r²SCAN + T-matrix and Boltzmann transport predicts that a Cl interstitial in 4H-SiC [P6_3mc] (4H polytype, charge +1, no free-carrier scattering, 1e20 defects/cm³, averaged over directions) (remark: this method missed its lab check on dopants that give free carriers; the defect's scattering is probably a little low) has a lattice thermal conductivity (T = 300 K, boundary mean free path Λb = 20 nm) of 25.0 W m⁻¹ K⁻¹, a lattice thermal conductivity (T = 300 K, boundary mean free path Λb = 100 nm) of 53.4 W m⁻¹ K⁻¹ and a lattice thermal conductivity (T = 300 K, boundary mean free path Λb = 1000 nm) of 98.4 W m⁻¹ K⁻¹.